Simulation summary

Crystal, Space group, System, Method, Remark, Energy relative to the P4mm structure [meV/atom]
cubic TiSnO₃, Pm3̄m, Pm-3m starting model, DFT-r2SCAN, doubtful: it includes the strain energy of another functional's geometry, 116.2
HfPbO₃, I4/m, -, SevenNet-l3i5 (machine-learned potential), -, 44.54